{"compound": "TaSbO5", "space_group": "I4mm", "system": "at 6 GPa", "method": "PBEsol", "lattice constant a [Å]": 5.274, "lattice constant c [Å]": 8.917, "density [g/cm³]": 5.125, "mean distance to the nearest neighbour [Å]": 1.877, "shortest distance from Ta to its first shell of neighbours [Å]": 1.824, "longest distance from Ta to its first shell of neighbours [Å]": 1.904}
{"compound": "WHfCSi", "space_group": "R3m, No. 160", "method": "PBEsol", "lattice constant a [Å]": 3.191, "lattice constant c [Å]": 19.03, "density [g/cm³]": 11.94, "mean distance to the nearest neighbour [Å]": 2.278}
{"compound": "Fe3CoNi8", "space_group": "P2/m", "system": "+1.5% uniaxial strain along [001]", "method": "PBE", "lattice constant a [Å]": 5.037, "lattice constant b [Å]": 3.496, "lattice constant c [Å]": 8.025, "density [g/cm³]": 8.618, "mean distance to the nearest neighbour [Å]": 2.492, "shortest distance from Fe to its first shell of neighbours [Å]": 2.483}
{"compound": "rock salt AgCl", "method": "r2SCAN", "lattice constant a [Å]": 5.545, "density [g/cm³]": 5.583, "mean distance to the nearest neighbour [Å]": 2.773, "shortest distance from Cl to its first shell of neighbours [Å]": 2.773, "longest distance from Cl to its first shell of neighbours [Å]": 2.773, "observed": "a = 5.547 Å (sodium chloride structure), density 5.56 g/cm³ (single crystal, 293 K)"}